First-principles data

Tl2B2Se7 in C2/c; hybrid DFT (HSE06); theoretical smallest direct band-gap energy Eg,dir 2.10 eV; theoretical band gap in the presence of spin-orbit coupling 1.98 eV; theoretical smallest same-k valence-to-conduction gap with SOC 2.04 eV
orthorhombic MoPd2 in No. 71; DFT (r2SCAN); atomic volume 14.8 Å³ per atom
trigonal ordered Rb1.5Li0.5CdH4 in No. 164; hybrid DFT (HSE06); theoretical smallest direct band-gap energy Eg,dir 5.10 eV; theoretical band gap in the presence of spin-orbit coupling 4.70 eV
monoclinic ScTi2Te4 in No. 12; DFT (r2SCAN); Weiss temperature 288 K